Simulation summary

Calculations on an interstitial Ti atom (Tiᵢ) in Si₂CN₄ in Aea2, no. 41 with hybrid DFT (HSE06) yield a distance between Ti and its nearest neighbor N in the -3 charge state of 2.01 Å.